Simulation summary

Calculations on an O atom (bonded to 2 Ga and 2 Zn at 1.88 to 2.01 Å) in amorphous InGaZnO4 (cooled at 3 K/ps) (defect-free, quenched sample 8) with HSE06 on r2SCAN geometries (remark: such values missed their lab check; a learned potential made the glass) yield a ¹⁷O quadrupole coupling C_Q (eQV_zz/h) of 2.90 MHz.